Crystal & Space group & Method & Result \\
\hline
monoclinic Sr$_{2}$PH & P2$_{1}$/c, no. 14 & r2SCAN & mean Bader charge (Sr) 1.43 e; mean Bader charge (P) -2.06 e; mean Bader charge (H) -0.79 e \\
hexagonal Ca$_{3}$CuIn$_{3}$Si$_{2}$ & P-62m, no. 189 & r2SCAN & mean Bader charge (Ca) 1.35 e; mean Bader charge (Cu) -0.73 e; mean Bader charge (In) -0.18 e; mean Bader charge (Si) -1.39 e \\
tetragonal YTiZn$_{2}$ & P4/mmm, no. 123 & r2SCAN & mean Bader charge (Y) 1.43 e; mean Bader charge (Ti) 1.05 e; mean Bader charge (Zn) -1.24 e \\
rhombohedral ScCu$_{9}$In$_{2}$ & R-3m, no. 166 & r2SCAN & mean Bader charge (Sc) 1.65 e; mean Bader charge (Cu) -0.26 e; mean Bader charge (In) 0.33 e \\
G-type La$_{2}$Si$_{2}$O$_{7}$ & - & r2SCAN & mean Bader charge (La) 2.26 e; mean Bader charge (Si) 3.31 e; mean Bader charge (O) -1.59 e \\
KNiCoCl6 & P312 & r²SCAN+U+rVV10 & mean Bader charge (K) 0.88 e; mean Bader charge (Ni) 1.18 e; mean Bader charge (Co) 1.26 e; mean Bader charge (Cl) -0.55 e \\
hexagonal TcOF$_{4}$ & - & r²SCAN+rVV10 & mean Bader charge (Tc) 2.77 e; mean Bader charge (O) -0.50 e; mean Bader charge (F) -0.57 e \\
rhombohedral CrTi$_{3}$(PO$_{4}$)$_{6}$ & R3, no. 146 & r2SCAN & mean Bader charge (Cr) 2.36 e; mean Bader charge (Ti) 2.49 e; mean Bader charge (P) 3.91 e; mean Bader charge (O) -1.39 e \\
Fe3TiSb2(PO4)6 & P1 & r²SCAN+U & mean Bader charge (Fe) 1.89 e; mean Bader charge (Ti) 2.52 e; mean Bader charge (Sb) 2.11 e; mean Bader charge (P) 3.89 e; mean Bader charge (O) -1.49 e \\
tetragonal VMnRh$_{2}$ & P4/mmm, no. 123 & r2SCAN & mean Bader charge (V) 1.13 e; mean Bader charge (Mn) 0.65 e; mean Bader charge (Rh) -0.89 e \\
cubic Na$_{6}$HgCl$_{8}$ & Fm-3m, no. 225 & r2SCAN & mean Bader charge (Na) 0.88 e; mean Bader charge (Hg) 0.93 e; mean Bader charge (Cl) -0.78 e \\
monoclinic Sr$_{8}$Co$_{3}$N$_{8}$ & C2/m, no. 12 & r2SCAN & mean Bader charge (Sr) 1.44 e; mean Bader charge (Co) 0.56 e; mean Bader charge (N) -1.65 e \\
monoclinic PtSb & P2$_{1}$/m, no. 11 & r2SCAN & mean Bader charge (Pt) -0.73 e; mean Bader charge (Sb) 0.73 e \\
WICl3 & C2/m & r²SCAN+U+rVV10 & mean Bader charge (W) 1.89 e; mean Bader charge (I) -0.24 e; mean Bader charge (Cl) -0.55 e \\
tetragonal SrRu$_{2}$Zn$_{2}$C & P4/mmm, no. 123 & r2SCAN & mean Bader charge (Sr) 1.37 e; mean Bader charge (Ru) -0.07 e; mean Bader charge (Zn) -0.10 e; mean Bader charge (C) -1.03 e \\
tetragonal Sc$_{6}$InSn & P4/mmm, no. 123 & r2SCAN & mean Bader charge (Sc) 0.81 e; mean Bader charge (In) -2.45 e; mean Bader charge (Sn) -2.42 e \\